Simulation summary

| formula | space group | case | functional | remark | result |
|---|---|---|---|---|---|
| KPrF4 | Pnma | at 300 K | r2SCAN | - | upper cut-off frequency enclosing 50% of the integrated spectral thermal conductivity κ(ω) 55 1/cm; upper cut-off frequency enclosing 90% of the integrated spectral thermal conductivity κ(ω) 141 1/cm |
| CaLa2B10O19 | C2 | - | r2SCAN | - | formation energy per atom -2.93 eV atom⁻¹ |
| BiFeOTe2 | #1 | - | r2SCAN | has imaginary modes; without LO-TO splitting | highest phonon wavenumber at q = 0 (without LO–TO splitting) 458 1/cm |
| C10H12O14Y2 | #2 | - | r2SCAN+rVV10 and r2SCAN | - | Fröhlich coupling constant α for electrons 24.6; dimensionless Fröhlich hole–phonon coupling constant 8.05; average energy of the polar longitudinal-optic modes 48 meV |